DFT results

Compound	Space group	Method	Calculated band gap [eV]	experiment
Ac3CdNaO6	R-3c, No. 167	HSE06	3.67	-
AlTe	P63/mmc, No. 194	HSE06	1.48	-
Ga3Ge5Hf6Si2Te2	I-4m2, No. 119	r2SCAN+rVV10	0.00	-
tetragonal STl	I4/mcm, No. 140	HSE06	1.07	band gap 0.9 eV
Ca3MgO8Ti2	P21/c, No. 14	HSE06	6.05	-
Cu2MgSiSe4	Pmn21	HSE06	2.11	-
Al2CuF2Li3O4	P63/mmc, No. 194	r2SCAN	2.94	-
AsIn2O8V	Amm2, No. 38	HSE06	4.22	-
AgIn8Al7O24	P-6m2	HSEsol	2.10	-
Cu2SSe3SnZn	P1, No. 1	HSE06	0.91	Cu2ZnSn(S0.25Se0.75)4 (alloy, kesterite, I-4): optical gap 1.1 eV (film, solar cell absorber, S/(S+Se) ratio by EDS, external quantum efficiency)
SrCa2SnTe4	Pmm2	HSE06	1.11	-
MoReSi4	P4/mmm	r2SCAN	0.00	-
CdBe3Se4	I-42m	HSE06	3.54	-
GeI8In2	C2/m, No. 12	G0W0 with spin-orbit coupling	2.86	-
ordered MgTe0.8Se0.2	R-3m, No. 166	HSE06+D3	1.15	-
CdLiNaTe2	Cmc21, No. 36	HSE06	2.13	-